Calculated properties

| Formula | System | Theory | Remark | Result |
|---|---|---|---|---|
| gallium zinc oxide (amorphous, 1 Ga per 2 Zn) | O atom (bonded to 4 Zn; 3.96 Å from the defect) at interstitial H (charge +1; as a hydroxyl; nearest metals Zn at 2.5 Å, Zn at 2.5 Å, Zn at 2.7 Å, Zn at 2.9 Å and Zn at 3.2 Å) | r2SCAN | not checked against measurements; a learned potential made the glass; includes a lasting rearrangement of the glass; without the cell's charged background, about 0.2 eV higher per unit of positive charge; with the core hole its sign may differ | initial-state O 1s core-level binding energy shift relative to the O average in the defect-free film -0.21 eV; change in the atom's initial-state O 1s binding energy on introducing the defect -0.04 eV |
| indium gallium oxide (amorphous, 3 In per 1 Ga) | O atom (bonded to 3 In and 1 Ga; 2.91 Å from the defect) at an O vacancy holding two H (charge +2; as one H on metal and a hydroxyl; the missing O was bonded to 3 In; nearest metals In at 1.8 Å, In at 2.2 Å, In at 2.3 Å, In at 3.7 Å and In at 3.7 Å) | r2SCAN | not checked against measurements; a learned potential made the glass; without the cell's charged background, about 0.2 eV higher per unit of positive charge; with the core hole its sign may differ | initial-state O 1s core-level binding energy shift relative to the O average in the defect-free film 0.36 eV; change in the atom's initial-state O 1s binding energy on introducing the defect 0.28 eV |
| underdense amorphous InGaZnO4 of density 5.53 g/cm³ | O atom (bonded to 3 In and 1 Zn; 2.69 Å from the defect) at an O vacancy holding two H (charge 0; as two H on metals; the missing O was bonded to 3 In and 1 Ga; nearest metals Ga at 1.9 Å, In at 2.3 Å, In at 2.4 Å, In at 2.8 Å and In at 3.6 Å) | r2SCAN | not checked against measurements; a learned potential made the glass; includes a lasting rearrangement of the glass; with the core hole its sign may differ | initial-state O 1s core-level binding energy shift relative to the O average in the defect-free film 0.12 eV; change in the atom's initial-state O 1s binding energy on introducing the defect 0.15 eV |
| amorphous phase of In-Ga-Zn-O with 4:2:3 cation stoichiometry | O atom (bonded to 2 In and 1 Zn; 3.51 Å from the defect) at an O vacancy (charge 0; the missing O was bonded to 3 In and 1 Zn; nearest metals Zn at 1.8 Å, In at 2.1 Å, In at 2.6 Å, In at 2.7 Å and Ga at 3.1 Å) | r2SCAN | not checked against measurements; a learned potential made the glass; with the core hole its sign may differ | initial-state O 1s core-level binding energy shift relative to the O average in the defect-free film -0.22 eV; change in the atom's initial-state O 1s binding energy on introducing the defect -0.06 eV |
| amorphous phase of In-Ga-Zn-O with 3:1:1 cation stoichiometry | O atom (neighbours In at 2.07 Å (which has 5 O), In at 2.18 Å (6 O), In at 2.25 Å (6 O)), melt-quench model no. 4, without defects | r2SCAN | not checked against measurements; a learned potential made the glass | initial-state O 1s core-level binding energy shift relative to the O average in the defect-free film -0.47 eV |
| amorphous phase of In-Ga-Zn-O with 2:1:1 cation stoichiometry | O atom (bonded to 2 In, 1 Ga and 1 Zn; 2.71 Å from the defect) at an O vacancy holding one H (charge +1; as H on metal; the missing O was bonded to 1 In, 1 Ga and 1 Zn; nearest metals Ga at 1.7 Å, Zn at 2.1 Å, In at 2.1 Å, In at 3.6 Å and In at 3.8 Å) | r2SCAN | not checked against measurements; a learned potential made the glass; without the cell's charged background, about 0.2 eV higher per unit of positive charge; with the core hole its sign may differ | initial-state O 1s core-level binding energy shift relative to the O average in the defect-free film 0.16 eV; change in the atom's initial-state O 1s binding energy on introducing the defect -0.04 eV |
| amorphous phase of In-Ga-Zn-O with 2:3:1 cation stoichiometry | O atom (bonded to 1 In and 2 Ga; 3.19 Å from the defect) at an O vacancy (charge 0; the missing O was bonded to 1 In and 2 Ga; nearest metals Ga at 1.4 Å, Ga at 1.7 Å, In at 2.3 Å, Ga at 3.5 Å and Zn at 3.6 Å) | r2SCAN | not checked against measurements; a learned potential made the glass; with the core hole its sign may differ | initial-state O 1s core-level binding energy shift relative to the O average in the defect-free film -0.27 eV; change in the atom's initial-state O 1s binding energy on introducing the defect -0.21 eV |
| amorphous In-Ga-Zn oxide (In:Ga:Zn = 5:1:6) | O atom (bonded to 1 In and 3 Zn; 3.64 Å from the defect) at interstitial H (charge -1; as H on metal; nearest metals Zn at 1.7 Å, Zn at 1.7 Å, Zn at 1.8 Å, In at 2.9 Å and Zn at 3.3 Å) | r2SCAN | not checked against measurements; a learned potential made the glass; usually not the lowest form at this charge; includes a lasting rearrangement of the glass; without the cell's charged background, about 0.2 eV higher per unit of positive charge; with the core hole its sign may differ | initial-state O 1s core-level binding energy shift relative to the O average in the defect-free film -0.15 eV; change in the atom's initial-state O 1s binding energy on introducing the defect -0.02 eV |
| amorphous phase of In-Ga-Zn-O with 5:1:3 cation stoichiometry | O atom (bonded to 3 In and 1 Zn; 3.32 Å from the defect) at an O vacancy (charge +2; the missing O was bonded to 3 In; nearest metals In at 2.1 Å, In at 2.4 Å, In at 2.5 Å, Ga at 3.1 Å and Zn at 3.5 Å) | r2SCAN | not checked against measurements; a learned potential made the glass; without the cell's charged background, about 0.2 eV higher per unit of positive charge; with the core hole its sign may differ | initial-state O 1s core-level binding energy shift relative to the O average in the defect-free film 0.05 eV; change in the atom's initial-state O 1s binding energy on introducing the defect -0.02 eV |
| amorphous phase of In-Ga-Zn-O with 1:3:2 cation stoichiometry | O atom (bonded to 3 Ga and 1 Zn; 3.32 Å from the defect) at an O vacancy (charge 0; the missing O was bonded to 3 Ga; nearest metals Ga at 1.4 Å, Ga at 1.6 Å, Ga at 3.3 Å, Zn at 3.3 Å and Zn at 3.3 Å) | r2SCAN | not checked against measurements; a learned potential made the glass; with the core hole its sign may differ | initial-state O 1s core-level binding energy shift relative to the O average in the defect-free film 0.78 eV; change in the atom's initial-state O 1s binding energy on introducing the defect -0.06 eV |
| indium zinc oxide (amorphous, 1 In per 3 Zn) | O atom (bonded to 4 Zn; 3.72 Å from the defect) at an O vacancy holding two H (charge 0; as two H on metals; the missing O was bonded to 2 In and 2 Zn; nearest metals Zn at 1.9 Å, Zn at 2.3 Å, In at 2.4 Å, In at 2.6 Å and Zn at 2.7 Å) | r2SCAN | not checked against measurements; a learned potential made the glass; includes a lasting rearrangement of the glass; with the core hole its sign may differ | initial-state O 1s core-level binding energy shift relative to the O average in the defect-free film 0.59 eV; change in the atom's initial-state O 1s binding energy on introducing the defect 0.10 eV |
| amorphous phase of In-Ga-Zn-O with 4:1:1 cation stoichiometry | O atom (bonded to 3 In and 1 Zn; 3.17 Å from the defect) at an O vacancy holding two H (charge +2; as one H on metal and a hydroxyl; the missing O was bonded to 4 In; nearest metals In at 2.1 Å, In at 2.2 Å, In at 2.3 Å, In at 2.7 Å and In at 3.6 Å) | r2SCAN | not checked against measurements; a learned potential made the glass; includes a lasting rearrangement of the glass; without the cell's charged background, about 0.2 eV higher per unit of positive charge; with the core hole its sign may differ | initial-state O 1s core-level binding energy shift relative to the O average in the defect-free film 0.05 eV; change in the atom's initial-state O 1s binding energy on introducing the defect 0.20 eV |
| gallium zinc oxide (amorphous, 5 Ga per 1 Zn) | O atom (neighbours Ga at 1.90 Å (which has 4 O), Ga at 1.90 Å (5 O), Ga at 2.12 Å (5 O), Zn at 2.14 Å (4 O); 3.09 Å from the defect) at an O vacancy (charge +2; the missing O was bonded to 3 Ga and 1 Zn; nearest metals Ga at 2.1 Å, Ga at 2.3 Å, Ga at 2.8 Å, Zn at 2.9 Å and Ga at 3.1 Å) | r2SCAN | not checked against measurements; a learned potential made the glass; includes a lasting rearrangement of the glass; without the cell's charged background, about 0.2 eV higher per unit of positive charge; with the core hole its sign may differ | initial-state O 1s core-level binding energy shift relative to the O average in the defect-free film 0.50 eV; change in the atom's initial-state O 1s binding energy on introducing the defect 0.82 eV |
| amorphous phase of In-Ga-Zn-O with 1:3:6 cation stoichiometry | O atom (neighbours Ga at 1.85 Å (which has 4 O), Zn at 1.90 Å (4 O), Ga at 1.90 Å (4 O)), melt-quench model no. 4, without defects | r2SCAN | not checked against measurements; a learned potential made the glass | initial-state O 1s core-level binding energy shift relative to the O average in the defect-free film 0.36 eV |
| indium zinc oxide (amorphous, 1 In per 2 Zn) | O atom (neighbours Zn at 1.96 Å (which has 4 O), Zn at 1.99 Å (4 O), In at 2.20 Å (5 O), In at 2.26 Å (6 O)), melt-quench model no. 2, without defects | r2SCAN | not checked against measurements; a learned potential made the glass | initial-state O 1s core-level binding energy shift relative to the O average in the defect-free film 0.25 eV |
| indium zinc oxide (amorphous, 1 In per 5 Zn) | O atom (bonded to 1 In and 3 Zn; 3.96 Å from the defect) at an O vacancy holding two H (charge 0; as two H on metals; the missing O was bonded to 1 In and 3 Zn; nearest metals Zn at 2.0 Å, Zn at 2.1 Å, In at 2.4 Å, Zn at 2.6 Å and Zn at 2.6 Å) | r2SCAN | not checked against measurements; a learned potential made the glass; with the core hole its sign may differ | initial-state O 1s core-level binding energy shift relative to the O average in the defect-free film 0.24 eV; change in the atom's initial-state O 1s binding energy on introducing the defect 0.10 eV |